Ag₂GeTeS₂ (Imm2, no. 44) was studied in r2SCAN, where its ρ_calc equals 5.26 g/cm³, its energy above the lowest-energy combination of other phases equals 25 meV/atom and its atomisation energy per atom equals 3.19 eV/atom.